Simulation summary

clean (112̄0) surface of the 4H polytype of SiC, C atom (bonded to 3 H and N; the higher in binding energy of 2 such) of intact adsorbed SiMe3(NMe2), surface coverage 0.93 nm⁻² by r²SCAN ΔSCF on r²SCAN+rVV10 geometries (remark: its lab check passed, but had no case like this; at best metastable, as a reacted form is lower) → BE(C 1s) relative to E_vac of the surface prior to adsorption (single-line experimental calibration) 291.31 eV, C 1s binding energy shift relative to the substrate peak 3.50 eV, C 1s core-level shift excluding final-state screening, relative to the same line of the substrate 2.06 eV, C 1s final-state shift vs. the substrate line 1.44 eV
bare C54-TiSi2(001), C atom (in C3H8N; bonded to 3 H and N) of reacted Ti(NEtMe)4 (split into C9H24N3Ti (on Si and Ti) and C3H8N (on Ti)), coverage 0.64 per nm² by PBEsol ΔSCF on r²SCAN+rVV10 geometries (remark: its lab check passed, but had no case like this; the thin slab distorts; the surface is metastable, as it has a lower form; other products may be lower) → C 1s core-level binding energy (CLBE, Fermi-level reference, aligned to one measured peak) 285.23 eV
(101) facet of SiO₂ in the α-cristobalite phase capped with 4.9 OCH₃ per nm², surface C atom (bonded to 3 H, and to C of the adsorbate; 0.4 Å above the adsorbate-free surface's top heavy atom) beside reacted AlMe2Cl (split into CH3AlCl (on O) and C2H6 (with CH3 from the slab, with no bond to the surface)), surface coverage 0.61 nm⁻² by PBEsol ΔSCF on r²SCAN+rVV10 geometries (remark: its lab check passed, but had no case like this; other products may be lower) → BE(C 1s) relative to E_vac of the surface prior to adsorption (single-line experimental calibration) 288.70 eV
hydroxylated monoclinic HfO₂(1̄11) surface (2.3 terminal OH/nm², 2.3 bridging OH/nm²), C atom (bonded to 2 H and O, and to O of the surface) of intact adsorbed HCHO, surface coverage 0.76 nm⁻² by PBEsol ΔSCF on r²SCAN+rVV10 geometries (remark: its lab check passed, but had no case like this; a bond of the surface opens) → BE(C 1s) relative to E_vac of the surface prior to adsorption (single-line experimental calibration) 292.33 eV